Computed values

| Compound | Space group | Case | Theory | Remark | Result |
|---|---|---|---|---|---|
| orthorhombic BiInNi$_{2}$ | Pmn2$_{1}$ | - | revTPSS | - | D(E) averaged from about 0.2 eV below to about 0.2 eV above E$_{F}$ 0.606 states/eV per atom |
| trigonal Sn$_{2}$GeC | P3m1 | - | PBEsol | - | D(E) averaged from about 0.2 eV below to about 0.2 eV above E$_{F}$ 0.220 states/eV per atom |
| MnCo6Pt | P4/mmm | +1.5% biaxial strain in the (100) plane, other dimensions held | r2SCAN | doubtful: the average over energy may be far from the value at the Fermi level itself, and can even change the other way | D(E) averaged from about 0.2 eV below to about 0.2 eV above E$_{F}$ 0.823 states/eV per atom; spin polarisation in the vicinity of the Fermi level -64.86 % |
| tetragonal ZrHfC$_{2}$ | P4/mmm | +1% [001] uniaxial strain, lateral dimensions fixed | LDA | - | D(E) averaged from about 0.2 eV below to about 0.2 eV above E$_{F}$ 0.147 states/eV per atom |